First-principles data

r2SCAN+rVV10 run on Cu(111) (clean surface), O atom (bonded to O, and to 2 Cu of the surface) of intact adsorbed HO2, coverage 1.14 per nm² (remark: at best metastable, as a reacted form is lower) finished: O–O bond length = 1.53 Å, minimum adsorbate–substrate bond length d(O–Cu) = 1.98 Å, longest adsorbate–surface O–Cu bond = 1.99 Å, vertical position with respect to the top non-H surface atom prior to adsorption = 1.5 Å
r2SCAN+rVV10 run on hydroxylated (001) surface of anatase TiO2 with 4.7 terminal OH groups per nm², O atom (bonded to O, and to Ti of the surface) of intact adsorbed O3, coverage 0.78 per nm² (remark: the real surface's full reconstruction is left out) finished: O–O bond length = 1.27 Å, adsorbate–substrate bond distance d(O–Ti) = 2.50 Å, vertical position with respect to the top non-H surface atom prior to adsorption = 0.6 Å
r2SCAN+rVV10 run on dried amorphous SiO2 surface with strained, exposed Si and a free OH density of 1.4 nm⁻², O atom (bonded to O) of intact adsorbed O3, coverage 0.69 per nm² (remark: one small patch, and a learned potential made the glass; the surface is metastable, as it has a lower form) finished: O–O bond length = 1.23 Å, vertical position with respect to the top non-H surface atom prior to adsorption = 1.2 Å